Simulation summary

Crystal & Space group & Method & Result \\
\hline
tetragonal RhNiAl2 & #123 & SevenNet-l3i5 (machine-learned potential) & atomic volume 13.0 Å^3/atom \\
monoclinic Pb4O2SBr2 & #12 & MS-PBEl & electron band mass 0.30 m_e \\
trigonal Y3GaAl2N6 & #156 & PBEsol & E_f -1.16 eV per atom \\
cubic NbRhSi & #216 & WC & hole conductivity effective mass (directional harmonic mean) 0.396 m_e \\